| compound | symmetry | system | theory | remark | result |
|---|---|---|---|---|---|
| reaction Co(tmeda)* → Co* + tmeda* on Si-terminated CoSi2(111) precovered with 2.7 Co per nm² | - | 1.12 nm² cell, tmeda: tetramethylethylenediamine | harmonic transition-state theory on optB88-vdW//rev-vdW-DF2 | the same calculation in rev-vdW-DF2 missed its lab check on clean surfaces' barriers; the barrier may be far too high, as the path may not begin at the reactant's lowest pose; the barrier may be far too high, as the top wasn't joined to the reactant; no saddle, as the path falls straight to the products | log10 of the rate constant of the forward reaction in s⁻¹ at 200 °C 3.5; log10 of the rate constant of the forward reaction in s⁻¹ at 300 °C 5.2; log10 of the rate constant of the forward reaction in s⁻¹ at 400 °C 6.4; 300 °C reverse rate constant per site at unit coverages, log10(k/s⁻¹) 5.6 |
| As vacancy in the interfacial region between HfO2 and the In-terminated InAs(001) substrate | - | site 8.1 Å inside InAs from interface 1, where the upper (001) face of InAs, terminated by cations, meets HfO2, with 4 In nearest neighbours | TASK | one site in one model; shallow levels aren't counted | q(EF = E_VBM), InAs 1 e; q(EF = E_CBM), InAs -1 e |
| amorphous oxide of In and Ga in the atomic ratio 3:1 | - | O atom (bonded to 4 In; 2.85 Å from the defect) at an O vacancy holding one H (charge +1; as H on metal; the missing O was bonded to 3 In and 1 Ga; nearest metals In at 2.0 Å, In at 2.4 Å, Ga at 2.5 Å, In at 2.6 Å and In at 2.8 Å) | DFT-r2SCAN | such values missed their lab check; a learned potential made the glass; includes a lasting rearrangement of the glass | C_Q(¹⁷O) 3.64 MHz; electric-field-gradient (EFG) asymmetry η 0.13 |
| amorphous In-Ga-Zn oxide (In:Ga:Zn = 1:1:4) | - | Zn atom (with a share of the trapped electrons; neighbours O at 2.01, 2.02 and 2.03 Å; nearest metal Zn at 2.59 Å; 4.01 Å from the defect) at interstitial H (charge -1; as a hydroxyl; nearest metals Zn at 2.3 Å, Zn at 2.5 Å, Zn at 2.5 Å, Zn at 2.6 Å and Ga at 2.9 Å) | LAK on r2SCAN geometries | such values missed their lab check; a learned potential made the glass; it may ionize in a larger cell; metals trap two of the electrons, and in HSE06 such forms are almost never as stable as charge +1; includes a lasting rearrangement of the glass; the sign means little, as η is near 1 | ⁶⁷Zn quadrupole coupling constant (C_Q) -13.2 MHz; electric-field-gradient (EFG) asymmetry η 0.98 |
| germanium monovacancy near the interface of SiO2 with the (001) face of germanium | - | d = 3.4 Å into Ge from interface 1, 4 bonded Ge neighbours | DFT-r2SCAN | one site in one model; a nearby site is lower; a lower state of another sort isn't counted; not converged with the cell's size; the same calculation in HSE06 missed its lab check | U_eff = E(q+1) + E(q−1) − 2E(q) at q = +1 0.34 eV; U_eff = E(q+1) + E(q−1) − 2E(q) at q = 0 -0.10 eV; U_eff = E(q+1) + E(q−1) − 2E(q) at q = -1 0.36 eV |
| one Pb atom on free-standing monolayer 1H-MoTe2 with O in place of one Te of the upper face | - | - | HSE06+rVV10 on r2SCAN+rVV10 geometries | the same calculation in r2SCAN+rVV10 missed its lab check | E_ads at the most favorable site, referenced to the isolated atom, positive for binding 1.80 eV; most favourable site energy, adatom on the perfect sheet taken as zero -0.61 eV |
| polar orthorhombic (Pca21) ZrO2 with S on 1.56% of the anion sites | - | stress-free, Zr32O63S cell, lowest unconstrained path found for polarization reversal in 32 formula units | r2SCAN+rVV10 | - | volume per cation at the transition state 34.24 Å3; calculated band-gap energy (at the transition state) 3.72 eV |
| amorphous In-Zn oxide (In:Zn = 2:1) | - | O atom (bonded to 3 In and 1 Zn; 2.77 Å from the defect) at an O vacancy (charge +2; the missing O was bonded to 3 In; nearest metals In at 2.3 Å, In at 2.7 Å, In at 2.8 Å, Zn at 2.9 Å and Zn at 3.0 Å) | HSE06 on r2SCAN geometries | such values missed their lab check; a learned potential made the glass; includes a lasting rearrangement of the glass | C_Q(¹⁷O) 1.86 MHz |
| O vacancy with added 2 H near the interface of amorphous Al2O3 on ZnO(11-20) | - | located in ZnO, interface 1 at a distance of 0.5 Å | DFT-r2SCAN | one site in one model; the passivant doesn't stay bonded at the defect; a nearby site is lower; a lower state of another sort isn't counted; the same calculation in HSE06 missed its lab check | thermodynamic charge transition level ε(+4/+2) referenced to the ZnO valence band maximum 0.30 eV |
| thermal ALD of Ni on Ni(111) from Ni(Me-amd)2, then H2O2 | - | doses: 10 Pa for 2 s then 100 Pa for 10 s, with 5 s purges, Me-amd: N,N'-dimethylacetamidinate | a mean-field microkinetic model on optB88-vdW//rev-vdW-DF2 (worse than guessing on published processes) | this model missed its lab check; the model has no sink for the precursor's carbon, so any that stays limits growth; self-limited growth | net Ni loading per cycle at T = 300 °C 2.7 atoms/nm²; net Ni loading per cycle at T = 400 °C 4.6 atoms/nm² |
| the reaction HfCp2Cl2* + SiCl3* → HfCp2Cl* + SiCl4* on Si-terminated HfSi(210) (axes b < c < a) | - | - | optB88-vdW//rev-vdW-DF2 | this method puts whole depositions too far uphill | surface reaction energy ΔE, each adsorbate in its own cell 2.39 eV |
| rutile GeO2 | P42/mnm | Au on Ge's site, charge -1, spin 1, about D2h symmetry, nucleus: Ge with 6 O at 1.81 to 1.92 Å, 3.47 Å from the atom with the most spin, mean of 4 alike | DFT-HSE06 | the isotropic part lacks core polarization | ⁷³Ge hyperfine principal value A1 (ordered by increasing magnitude) -3.01 MHz; germanium-73 hyperfine tensor eigenvalue with the middle absolute value -3.04 MHz; ⁷³Ge A-tensor eigenvalue of largest magnitude -3.62 MHz |
| GaAs(110) slab with each top Ga terminated by a single OH and each top As by a single H | - | surface O atom (bonded to H and Ga, and to Zn of the adsorbate; level with the adsorbate-free surface's top heavy atom) beside the adsorbed product of the step O-H* + ZnEt2 → O-ZnEt* + C2H6, θ = 0.74 nm⁻² | r2SCAN on r2SCAN+rVV10 geometries | the surface is metastable, as it has a lower form; the product may have lower forms | atoms-in-molecules (AIM) charge on O in the ground state -1.29 e; Bader charge on O in the core-hole state, including the charge of the hole -0.81 e |
| GaAlAs2:Zn (P-4m2, 12.5% of Ga sites, [Zn] = 1.4×10²¹ cm⁻³) | - | chemically ordered alloy, periodic neutral impurities, r2SCAN lattice of the undoped host, spin-orbit coupling neglected | HSE06 on r2SCAN geometries | this method missed its lab check | calculated change in Eg on adding as many holes to the undoped host in jellium -0.009 eV; upward shift of the absorption onset energy (pristine host, same hole density, uniform neutralising background) 0.376 eV; hole effective mass from the plasma frequency (undoped host in jellium, same p) 0.494 m0; bare plasma frequency ωp of the pristine host at equal hole density in a uniform neutralising background 1.95 eV |
| HfZrO4 | Pc | Si on Hf's site next to W on Hf's site, polar orthorhombic phase, Hf and Zr in alternate (001) planes, charge +1, spin 1/2, about C1 symmetry | PBEsol on HSE06 geometries | - | total net spin on hafnium atoms 0.01 electrons; total net spin on oxygen atoms 0.24 electrons; total net spin on silicon atoms 0.00 electrons; total net spin on tungsten atoms 0.67 electrons; total net spin on zirconium atoms 0.07 electrons |
| 4H-SiC(11-20), clean before adsorbing 11.2 F nm⁻² | - | reaction 1/2 F2(g) → F(surface), lateral cell area of 1.07 nm² | RPBE//r2SCAN+rVV10 | r2SCAN+rVV10 missed its lab check on metals; a rebuilt layer, which a real surface needn't reach | mean reaction energy between zero coverage and this coverage -4.08 eV; incremental reaction energy, averaged from 7.5 per nm² up to this coverage -4.10 eV |
| reaction Co(Me-amd)2(g) + 5/4 SiH4(g) → Co(s) + 5/4 [CH3][N]1[SiH]2[N]([CH3])[C]12[CH3](g) + 3/2 CH2NH(g) + 3/2 CH4(g) | - | Me-amd: N,N'-dimethylacetamidinate | optB88-vdW//rev-vdW-DF2 | this method missed its lab check, putting depositions too far uphill | electronic energy change of the reaction, ΔE -0.21 eV; reaction free energy at 200 °C with each gas at 1 bar -1.56 eV; reaction free energy at 300 °C with each gas at 1 bar -1.86 eV; reaction free energy at 400 °C with each gas at 1 bar -2.15 eV |
| GaAl3P4 | P-43m | Pd on Al's site, an ordered alloy | G0W0@r2SCAN + r2SCAN relaxation energies | less sure for a partly filled d or f shell; a charge may not be stable; a doubtful quasiparticle; not converged with the cell's size; not checked against measurements | (+2/+1) level relative to the valence band maximum 0.25 eV |
| near-interface Si dangling bond backbonded to 2 Si + 1 O, SiO2 on Si(001), model 3 | - | 0.7 Å into the Si from interface 2, total charge -1, reaction: Si-H + H in a bond of the channel → bare Si + H2 | HISS | one path at one site in one model; the bonds that change differ from those named; more than one step, with one saddle converged; the same calculation in HSE06 missed its lab check | ETS − EIS 1.22 eV |
| cubic Nb3Al (triniobium aluminide) | No. 223 | free-standing (100) slab, 0.2 nm thick,, 1-atomic-layer film, top and bottom Al/Nb-terminated, 300 K, current along whichever in-plane ⟨100⟩ axis conducts less | PBEsol on rescaled r2SCAN geometries | not checked against measurements; functionals differ widely on its moments | ballistic electrical conductance per unit width with a rigid -0.2 eV shift of the Fermi level 2.63 G₀/nm; ballistic electrical conductance per unit width with a rigid -0.1 eV shift of the Fermi level 1.86 G₀/nm; ballistic electrical conductance per unit width with a rigid +0.1 eV shift of the Fermi level 2.02 G₀/nm; ballistic electrical conductance per unit width with a rigid +0.2 eV shift of the Fermi level 3.12 G₀/nm |
| amorphous oxide of Ga and Zn in the atomic ratio 1:5 | - | Zn atom (bonded to 4 O; to 5 O without the defect; 2.44 Å from the defect) at an O vacancy (charge +2; the missing O was bonded to 1 Ga and 3 Zn; nearest metals Zn at 2.0 Å, Zn at 2.4 Å, Zn at 2.6 Å, Ga at 2.6 Å and Zn at 3.0 Å) | LAK on r2SCAN geometries | such values missed their lab check; a learned potential made the glass | ⁶⁷Zn quadrupole coupling constant (C_Q) 29.3 MHz |
| AlF3/α-AlF3(01-12) with one AlF3 unit added | - | ligand transfer F* + Zn(acac)2 → acac* + ZnF(acac), which hands acac to the added Al atom (originally bonded to 5 F), lateral cell area of 1.92 nm² | ωB97M-V//r2SCAN+rVV10 | not checked against measurements; the product has a lower form | reaction energy at infinite separation of both reactants and products 0.22 eV |
| c-boron nitride | - | Cl_i, +1 charge state, 1 × 10²⁰ defects per cm³, at 300 K within the relaxation time approximation, excluding scattering by free carriers | r2SCAN + T-matrix and Boltzmann transport | this method missed its lab check on dopants that give free carriers; the defect's scattering is probably a little low; may not be converged in the phonon mesh; rough, as a distortion around the defect is nearly unstable | phonon frequency f_50 at 50% of the accumulated κph 12 THz; phonon MFP at 50% thermal conductivity accumulation 60 nm |
| gaseous CoS2 | - | name: cobalt disulfide | G0W0@ωB97X-D3(BJ)//ωB97X-D3(BJ) | not checked against measurements; a ground state's spin is unsure | binding energy of the occupied level numbered 7 from the HOMO, degenerate sets counted once 10.9 eV; binding energy of the occupied level numbered 8 from the HOMO, degenerate sets counted once 11.0 eV; binding energy of the occupied level numbered 9 from the HOMO, degenerate sets counted once 11.3 eV; binding energy of the occupied level numbered 10 from the HOMO, degenerate sets counted once 11.5 eV; binding energy of the occupied level numbered 11 from the HOMO, degenerate sets counted once 11.6 eV; binding energy of the occupied level numbered 12 from the HOMO, degenerate sets counted once 11.9 eV |